Calculated properties

Within LAK on r²SCAN geometries, a Ga atom (bonded to 4 O at 1.83 to 1.86 Å) (the higher in coupling of 2 such) in melt-quenched amorphous InGaZnO₄ (quench rate 3 K/ps) (defect-free, quenched sample 7) (remark: such values missed their lab check; a learned potential made the glass) is found to have a nuclear quadrupole coupling constant C_Q of ⁷¹Ga of 12.8 MHz.